DFT results

hybrid DFT (HSE06) run on Ag2Cu5Ni in Cm finished: density of states within about 0.4 eV of the Fermi level = 0.296 states/eV per atom